r²SCAN ΔSCF run on low-density amorphous InGaZnO4 (4.75 g/cm³), metal atom (of those within 4 Å) whose 1s level changes most at interstitial H (charge +1) (remark: not checked against measurements; a learned potential made the glass; without the cell's charged background, about 0.2 eV higher per unit of positive charge; some sites include a lasting rearrangement of the glass) finished: core-level In 3d binding-energy shift (relative to its element's mean in the defect-free film, mean over the 7 sites where it's bonded to 5 O) = 0.36 eV, core-level In 3d binding-energy shift (relative to its element's mean in the defect-free film, mean over the 3 sites where it's bonded to 6 O) = 0.35 eV